With rev-vdW-DF2, we obtain for neutral antisite tantalum on the tungsten sublattice (site 3 of 3) in TaW3Se8 in #25 (24-atom cell, from the pure elements) a defect formation enthalpy ΔH_f of -0.71 eV.

Calculations on the (010) surface of InBiS2 in P21/m (11.1 Å film) with DFT-PBEsol yield an ionisation energy of 5.08 eV.

Calculations on the (010) surface of La2AlSi in Pmc21 (6.1 Å film) with r²SCAN+rVV10+SOC yield a DOS within ~0.2 eV of E_F of 1.119 states/eV per atom.

Calculations on ordered Sr0.5Ca1.5AuP in #8 with hybrid DFT (HSE06) yield a G_Hill of 16.42 GPa, a Hill-averaged Young's modulus of 42.52 GPa, a mixing energy relative to Sr2AuP and Ca2AuP in the R3m structure of 5.363 meV per atom, a Poisson's ratio from the Hill-averaged bulk and shear moduli of 0.295, a longitudinal sound velocity v_l (polycrystalline) of 3.433 km/s and a transverse elastic wave velocity in the polycrystal of 1.851 km/s.